{"compound": "TiRb₂Cl₄Br₂(101) surface", "space_group": "I4/mmm, no. 139", "system": "film thickness 11.7 Å", "method": "r²SCAN", "ionisation energy [eV]": 6.68}
{"compound": "BiAlTe3", "space_group": "P21/m", "system": "(001) surface, 21.4 Å film", "method": "GGA-PBEsol", "ionisation energy [eV]": 4.07}
{"compound": "Li2PbO3", "space_group": "C2/c", "system": "(010) surface, 4.6 Å film", "method": "r²SCAN", "ionisation energy [eV]": 5.34}
{"compound": "ZrIn₂I₆", "space_group": "R3̄, no. 148", "system": "2D slab, 2 ML", "method": "LDA", "ionisation energy [eV]": 5.63}
{"compound": "SnMgN₂", "system": "(100) surface slab, thickness ≈ 9 Å, indexed as {10-10} in the underlying hexagonal cell", "method": "r²SCAN", "ionisation energy [eV]": 4.90}
{"compound": "InLuO₃(001) surface", "space_group": "Pnma, no. 62", "system": "film thickness 10.8 Å", "method": "r2SCAN+D4", "ionisation energy [eV]": 6.03}
{"compound": "CsGaBr4", "space_group": "Pnma", "system": "(001) surface, 10.0 Å film", "method": "r²SCAN", "ionisation energy [eV]": 7.41}
{"compound": "HgGa2Se2", "system": "(010) film, about 9 Å thick ({11-20} on the underlying hexagonal axes), with S for the outermost Se", "method": "r²SCAN", "ionisation energy [eV]": 5.22}